{"formula": "gallium-doped tetragonal ZrO2 (space group P42/nmc) with Ga on 6.25% of its cation sites and compensating vacancies on 1.56% of its O sites", "case": "Zr30Ga2O63 SQS supercell, one configuration, matched to the polar phase's (111) plane at +3% biaxial strain, own lowest-energy orientation", "xc": "r2SCAN+rVV10", "remark": "the tetragonal cell is distorted, and is tetragonal only on average", "effective coordination number of Ga": 4.2, "mean bond length of Ga [Å]": 1.907, "effective coordination number of Zr": 6.2, "mean bond length of Zr [Å]": 2.139, "effective coordination number of O": 3.1, "mean bond length of O [Å]": 2.122}
{"formula": "tetragonal germanium dioxide", "case": "diffusion of interstitial F, path: the lowest for long-range travel along one line, charge -1", "xc": "DFT (PBEsol)", "remark": "a rival form or path lies close; not checked against measurements", "migration volume (positive if pressure raises the barrier) [Å³]": 1.2, "slope of the migration barrier with tensile biaxial strain in the (001) plane [meV/%]": -21, "slope of the migration barrier with tensile strain under uniaxial stress along [100] (minimum over orientations) [meV/%]": -50, "slope of the migration barrier with tensile strain under uniaxial stress along [100] (maximum over orientations) [meV/%]": 40}
{"formula": "reaction CH2CHCHO* + O* → CH2CHCO* + OH* on the Ru(0001) surface", "xc": "harmonic transition-state theory on r2SCAN+rVV10//rev-vdW-DF2", "remark": "the same calculation in rev-vdW-DF2 missed its lab check on barriers", "log10 of the forward rate constant in s⁻¹ (200 °C, per site at unit coverages)": -1.7, "log10 of the forward rate constant in s⁻¹ (300 °C, per site at unit coverages)": 0.9, "log10 of the forward rate constant in s⁻¹ (400 °C, per site at unit coverages)": 2.7, "log10 of the backward rate constant in s⁻¹ (300 °C, per site at unit coverages)": 4.0}
{"formula": "gas-phase dissociation Ge(OH)(OiPr)⁻ → Ge(OH)⁻ + OiPr", "xc": "ωB97M-V//ωB97X-D3(BJ)", "remark": "not checked against measurements", "dissociation energy at 0 K [eV]": 3.63}
{"formula": "transition state of the gas-phase oxygen transfer Ni(CO)3 + N2O → NiO(CO)3 + N2", "case": "along the triplet reaction coordinate", "xc": "ωB97X-D3(BJ)", "net spin population on the first reactant's atoms": 1.16}
{"formula": "SOF2⁺ → O⁺ + SF2 in the gas phase", "xc": "ωB97M-V//ωB97X-D3(BJ)", "remark": "not checked against measurements", "dissociation energy at 0 K [eV]": 7.11}
{"formula": "reaction MoH(Cp)* → MoH* + (Cp)* on Si-terminated tetragonal MoSi2(112)", "xc": "harmonic transition-state theory on RPBE//rev-vdW-DF2", "remark": "the surface itself rearranges; no saddle, and the path may rise further", "log10 of the backward rate constant in s⁻¹ (300 °C, per site at unit coverages)": 13.1}
{"formula": "t-phase Hf0.5Zr0.5O2 (space group P42/nmc) with 6.25 cation% Si", "case": "Hf15Zr15Si2O64 SQS supercell, one configuration, matched to the polar phase's (111) plane at -3% biaxial strain, own lowest-energy orientation", "xc": "r2SCAN+rVV10", "remark": "this method missed its lab check; the tetragonal cell is distorted, and is tetragonal only on average", "mean static permittivity (at fixed strain)": 23.7, "static permittivity normal to the film (at fixed strain, with its fourfold axis at about 55° to the film's normal)": 21.4, "lowest principal static permittivity (at fixed strain)": 18.3, "middle principal static permittivity (at fixed strain)": 21.9, "highest principal static permittivity (at fixed strain)": 31.1}
{"formula": "same-side S divacancy in free-standing single-layer 1T-HfS2", "xc": "HSE06 hybrid DFT", "remark": "depends on the cell's size; not checked against measurements", "formation energy when neutral (from α-S) [eV]": 8.27, "formation energy when neutral (Hf-rich) [eV]": 2.95, "formation energy when neutral (S-rich) [eV]": 8.27}
{"formula": "reaction [Ru(H2O)6]³⁺ + HO2⁻ ⇌ [Ru(HO2)(H2O)5]²⁺ + H2O in aqueous solution", "case": "ligand, in any protonation state: peroxide", "xc": "ωB97M-V/C-PCM//B3LYP-D4 with no outer waters", "remark": "the same calculation in ωB97M-V/SMD missed its lab check", "log10 of the binding constant at 25 °C": 42.7}
{"formula": "dissociation of aqueous [Al(C2HO4)(H2O)4]²⁺ into [Al(C2O4)(H2O)4]⁺ and H⁺", "case": "ligand, in any protonation state: oxalate", "xc": "r2SCAN-D4/SMD//B3LYP-D4 with 12 explicit outer waters", "remark": "the same calculation in ωB97M-V/SMD missed its lab check; the method's mean absolute error on like measurements is 2.6 log units", "pKa at 25 °C": -7.4}
{"formula": "clean tungsten (110) surface", "case": "HfCl4 adsorbed on a full inhibitor layer of 1,2,4-triazole (bound by triazole → C2H3N3*; 2.7 per nm²), in-plane cell area 1.48 nm²", "xc": "r2SCAN+rVV10", "remark": "not checked against measurements", "molecular adsorption energy (negative if bound) [eV]": -1.66}
{"formula": "methylated a-SiO2 slab modeling SiOCH, bearing 2.8 Si-CH3 groups and 1.4 OH groups per nm²", "case": "MoOF4 adsorbed, lateral cell area 1.45 nm², under 10 Pa of gas", "xc": "transition-state theory on optB88-vdW//r2SCAN+rVV10", "remark": "not checked against measurements; one patch of a glass that a learned potential made; the slab may have a lower form", "log10 of the equilibrium fractional coverage by the intact molecule, ignoring reactions (250 °C)": -5.4}
{"formula": "otherwise hydrogen-terminated Ge(001) 2x1 surface", "case": "reaction AsH3(g) → AsH2* + H* (dissociative adsorption) at the two atoms of one dimer (bare Ge and bare Ge), in-plane supercell area 2.56 nm²", "xc": "transition-state theory on HSE06-D3(BJ)//r2SCAN+rVV10 with a ωB97M-V cluster correction", "remark": "r2SCAN+rVV10 missed its lab check on barriers", "log10 of the rate of crossing the barrier in s⁻¹ (from the gas at 1 Torr, per free site, 300 °C)": 0.9, "log10 of the rate of crossing the barrier in s⁻¹ (from the gas at 1 Torr, per free site, 400 °C)": 1.2, "log10 of the rate of crossing the barrier in s⁻¹ (from the gas at 1 Torr, per free site, 500 °C)": 1.4, "log10 of the rate constant of crossing the barrier in s⁻¹ (from the adsorbed state, 300 °C)": 4.6, "log10 of the rate constant of crossing the barrier in s⁻¹ (from the adsorbed state, 400 °C)": 5.8, "log10 of the rate constant of crossing the barrier in s⁻¹ (from the adsorbed state, 500 °C)": 6.6}
{"formula": "SiCl(CH3)2(a) → Si(CH3)2(a) + Cl(a) on the Ir(111) facet", "xc": "harmonic transition-state theory on RPBE//rev-vdW-DF2", "log10 of the forward rate constant in s⁻¹ (200 °C)": 7.3, "log10 of the forward rate constant in s⁻¹ (300 °C)": 8.2, "log10 of the forward rate constant in s⁻¹ (400 °C)": 8.9, "log10 of the backward rate constant in s⁻¹ (300 °C, per site at unit coverages)": 7.7}
{"formula": "silylation channel of the gas-phase Al(CH3)2Cl + SiH2Cl2 reaction leading to Al(SiHCl2)(CH3)Cl + CH4", "xc": "ωB97M-V//ωB97X-D3(BJ)", "remark": "not checked against measurements", "reaction enthalpy at 298 K [kJ/mol]": 7.9, "Gibbs energy of reaction at 100 °C and 1 bar [kJ/mol]": 13.4, "Gibbs energy of reaction at 200 °C and 1 bar [kJ/mol]": 15.7, "Gibbs energy of reaction at 300 °C and 1 bar [kJ/mol]": 18.2, "Gibbs energy of reaction at 400 °C and 1 bar [kJ/mol]": 20.9}
{"formula": "tantalum nitride (TaN)", "sg": "P-6m2", "case": "WC-type crystal, [11-2-3] shear loading on (11-22), cell otherwise free to relax", "xc": "RPBE", "remark": "the same calculation in r2SCAN missed its lab check", "ideal shear strength (first peak of the true stress) [GPa]": 45.7}
{"formula": "wz-GaN with a cation-site Lu concentration of 8.33%", "case": "(0001) film, +3% epitaxial strain, one Ga44Lu4N48 SQS supercell, single-domain state", "xc": "DFT (PBEsol)", "remark": "not checked against measurements", "elastic constant C11 [GPa]": 269, "elastic constant C12 [GPa]": 91, "elastic constant C13 [GPa]": 90, "elastic constant C33 [GPa]": 272, "elastic constant C44 [GPa]": 89}
{"formula": "gas-phase reaction BH2(OMe) → BH2 + OMe", "xc": "a collision-limit estimate on CCSD(T)//PBE0-D3(BJ)", "remark": "not checked against measurements", "log10 of an upper bound on the high-pressure rate constant in s⁻¹ (200 °C)": -46.3, "log10 of an upper bound on the high-pressure rate constant in s⁻¹ (300 °C)": -34.9, "log10 of an upper bound on the high-pressure rate constant in s⁻¹ (400 °C)": -27.0}
{"formula": "a bilayer of WSSe (Se-W-S from the bottom) on MoSe2 midway between AbA BcB and AbA CaC stacking", "case": "sites lettered from the bottom, anions in capitals, strained to a common lattice", "xc": "r2SCAN+rVV10", "remark": "not checked against measurements", "energy relative to AbA BcB stacking [meV per unit cell]": 13.15, "interlayer spacing between the facing atomic planes [Å]": 3.400, "electrostatic potential step (vacuum above minus below) [mV]": -673.7}
{"formula": "one Rh atom on free-standing pristine monolayer h-BN, at 4% biaxial tension", "case": "where it lands, in a periodic sheet of 72 atoms", "xc": "HSE06+rVV10 on r2SCAN+rVV10 geometries", "highest filled level relative to the vacuum (on the atom's side) [eV]": -5.15, "lowest empty level relative to the vacuum (on the atom's side) [eV]": -2.51}
{"formula": "tetragonal lead titanate", "sg": "P4mm", "case": "As_O, substitutional site 1b, coordination number 1 with Ti ligands, mean bond length at the site 1.76 Å", "xc": "r2SCAN meta-GGA", "distance from the As atom to its nearest neighbour, O (charge +5) [Å]": 1.76, "displacement of the As atom from the lattice site (charge +5) [Å]": 1.87, "distance from the As atom to its nearest neighbour, O (charge +3) [Å]": 1.83, "displacement of the As atom from the lattice site (charge +3) [Å]": 1.15, "distance from the As atom to its nearest neighbour, Ti (charge +1) [Å]": 2.45, "displacement of the As atom from the lattice site (charge +1) [Å]": 0.01}
{"formula": "amorphous In-Zn oxide (In:Zn = 1:2)", "case": "Zn atom (bonded to 4 O; 3.57 Å from the defect) at an O vacancy (charge +2; the missing O was bonded to 2 In and 2 Zn; nearest metals In at 2.2 Å, Zn at 2.3 Å, Zn at 2.4 Å, In at 2.6 Å and Zn at 3.4 Å)", "xc": "r2SCAN meta-GGA", "remark": "not checked against measurements; a learned potential made the glass; includes a lasting rearrangement of the glass; without the cell's charged background, about 0.2 eV higher per unit of positive charge; with the core hole its sign may differ", "initial-state Zn 1s binding-energy shift (relative to its element's mean in the defect-free film) [eV]": 0.14, "initial-state Zn 1s binding-energy shift (relative to the same atom without the defect) [eV]": 0.09}
{"formula": "CHC(O)CCHCHC* → CCHCHCCO* + CH* on Rh(211)", "xc": "rev-vdW-DF2", "C-C distance in the transition state (breaking bond) [Å]": 1.90, "magnitude of the transition state's imaginary frequency (rigid slab) [cm-1]": 451, "net Bader charge on the adsorbate in the transition state [e]": -0.96, "zero-point correction to the forward barrier [eV]": -0.09}